GW (G₀W₀@r²SCAN) run on La2Bi2O4I3Br [No. 107] finished: calculated electronic band gap = 3.12 eV
r²SCAN+SOC run on Ba3Sc2TaO9 [No. 164], neutral Ba antisite on the Sc site, 30-atom cell finished: mean density of states in a window of roughly ±0.4 eV centred on E_F = 0.340 states/eV per atom
HSE06 run on K2CuO2, (110) thin film, about 11 Å thick (on the ordered crystal's own axes), with Co for the outermost Cu (remark: doubtful) finished: calculated electronic band gap = 1.92 eV
PBEsol run on In6GaNAs6 [P1], neutral As-on-In antisite (site 3 of 6), 42-atom cell finished: average outward displacement of the defect's nearest neighbors = -0.036 angstrom, maximum host-atom displacement Δr_max = 0.069 angstrom
r²SCAN run on Fe8Al5ZnGe2 [No. 107], middle pair finished: a-axis length = 5.698 angstrom, c lattice constant = 23.27 angstrom, closest separation of the Zn atom pair = 4.029 angstrom
HSE06 run on TiTa2Ru6Al3 [P-3m1], neutral Ru vacancy (next to 4 Al, 1 Ta and 3 Ti), 36-atom cell, from the pure elements (remark: doubtful: it includes the strain energy of another functional's geometry) finished: formation enthalpy = 3.49 eV
OFR2 run on Ta3Mo3CN5 [No. 3] (remark: doubtful: it includes the strain energy of another functional's geometry) finished: ΔH_f = -0.92 eV atom⁻¹
r²SCAN run on Cd2ZnSeTe2 [No. 119] finished: electron effective mass m* = 0.10 mₑ